Simulation summary

We ran PET-OMat-S+D3(BJ) (machine-learned potential) on wolframite-type scandium tantalate (-2% [100] uniaxial strain) and found that its strain-induced change in total energy is 2.193 meV atom⁻¹ and its axial stress under uniaxial loading (tensile positive) is -2.934 GPa. When CdHOBr (space group P63mc) (+1.5% biaxial strain in the (0001) plane) is calculated with DFT-r2SCAN, the strain-induced change in total energy is 2.261 meV atom⁻¹ and the average in-plane stress (σxx + σyy)/2 (tensile > 0) is 1.445 GPa. When BaSrSn2N4 (space group I-4) (-0.5% uniaxial strain along [110]) is calculated with PET-MAD-S 1.6 (machine-learned potential), the strain-induced change in total energy is 0.046 meV atom⁻¹ and the axial stress under uniaxial loading (tensile positive) is -0.145 GPa. We ran PET-OMat-S+D3(BJ) (machine-learned potential) on Zr₃SSe₅ (space group P3m1, trigonal) ((0001)-plane biaxial strain: +2%) and found that its strain-induced change in total energy is 7.399 meV atom⁻¹ and its average in-plane stress (σxx + σyy)/2 (tensile > 0) is 2.396 GPa. We ran BEEF-vdW on zirconium diselenide (space group R3̄m, rhombohedral) ((0001)-plane biaxial strain: +0.75%) and found that its strain-induced change in total energy is 1.059 meV atom⁻¹ and its average in-plane stress (σxx + σyy)/2 (tensile > 0) is 0.814 GPa. When infinite-layer SrCuO2 (space group P4/mmm) (+1.6% biaxial strain in the (001) plane, other dimensions held) is calculated with PET-OMAD-S (machine-learned potential), the strain-induced change in total energy is 7.577 meV atom⁻¹ and the average in-plane stress (σxx + σyy)/2 (tensile > 0) is 5.665 GPa. When the V-Mo-Mn-Cr compound V₆Mo₃MnCr₂ (space group Cmmm, orthorhombic) (+2.4% [010] uniaxial strain) is calculated with PET-OMat-S (machine-learned potential), the strain-induced change in total energy is 2.733 meV atom⁻¹ and the axial stress under uniaxial loading (tensile positive) is 2.834 GPa. When L12 Pd₃Ti (+1.5% (111) biaxial strain, out-of-plane dimension fixed) is calculated with MEAM (force field), the strain-induced change in total energy is 8.146 meV atom⁻¹ and the average in-plane stress (σxx + σyy)/2 (tensile > 0) is 5.577 GPa.